{"formula": "Sb monomer at an A step (square microfacet) on Ir(111)", "xc": "PBEsol", "remark": "not checked against measurements", "adsorption energy at the step's foot, from the free atom (negative if bound) [eV]": -6.070}